| formula | space group | case | theory | remark | result |
|---|---|---|---|---|---|
| Cr3Ru | P4/mmm | (110) surface, 8.0 Å film | r2SCAN+rVV10 | doubtful: the run may have ended in a false, metastable or unconverged electronic or spin state | density of states within about 0.2 eV of the Fermi level 0.992 states/eV per atom; spin polarisation near the Fermi level 67.39 %; largest spin moment on one atom 3.684 μB |
| D019 Ir3W | P6_3/mmc, #194 | zinc incorporated on the iridium sublattice (Zn_Ir), 1 out of 18 | r2SCAN+D3(BJ)-ATM | - | density of states within about 0.4 eV of the Fermi level 0.544 states/eV per atom |
| Al2GaP2Sb | Imm2, #44 | neutral antimony-on-gallium antisite defect (Sb_Ga), relative to the pure elements, supercell of 30 atoms | PET-OMAD-S+D3(BJ) (machine-learned potential) | - | formation energy 1.78 eV |
| PtSbTe | P2_13, #198 | (001) surface, slab thickness = 9.8 Å | rMS-RPBEl | - | work function 4.43 eV |
| Ga2Zn3Ge3N8 | P-4, #81 | - | DFT-HSE06 | - | calculated widest gap near the Fermi level 2.751 eV; calculated gap between filled and empty levels 2.751 eV |
| VB3 | R-3m, #166 | (11-20) surface, slab thickness = 5.8 Å | DFT (LDA) | - | work function 5.06 eV |
| MnFe2GeN | I4/mcm, #140 | (100) surface, slab thickness = 5.1 Å | DFT-PBEsol | not the ground state | work function 4.27 eV |
| CoBa2N2 | C2/m, #12 | (010) surface, slab thickness = 11.2 Å | MACE-MPA-0 (machine-learned potential) | - | surface energy 0.31 J/m² |
| CaO3 | Aea2 | - | r2SCAN+D4 | - | calculated band gap 3.08 eV |
| Pd2Mg4Ca | P4_2/mnm, #136 | cadmium incorporated on the magnesium sublattice (Cd_Mg), 1 out of 16 | optB88-vdW | doubtful: it includes the strain energy of another functional's geometry | substitution energy 0.01 eV |
| SnCd2S2Se | P3m1, #156 | (11-20) surface, slab thickness = 9.9 Å | DFT-HSE06 | - | calculated band gap 0.94 eV |
| Zn5SSe2Te2 | I-4m2, #119 | (100) surface, slab thickness = 4.1 Å | DFT-HSE06 | - | mean distance to the nearest neighbour 2.412 Å; distance between the film's outermost nuclei 3.180 Å; shortest distance between two atoms 2.250 Å |
| Mo2W2STe7 | Cm, #8 | - | DFT-HSE06 | - | calculated band gap 0.96 eV |
| La2RbCsO4 | P-6m2, #187 | (11-20) surface, slab thickness = 9.3 Å | DFT-HSE06 | - | ionization energy 3.19 eV |
| Hg6BeMgS8 | F-43m, #216 | - | revTPSS | - | electron effective mass 0.08 electron masses |
| BiAlO4 | Cmmm, #65 | neutral vacancy on the aluminum sublattice (V_Al), 24-site supercell | DFT-HSE06 | - | calculated widest gap near the Fermi level 0.441 eV; calculated gap between filled and empty levels 0.000 eV; net spin moment of the cell 3 μB; largest spin moment on one atom 0.570 μB |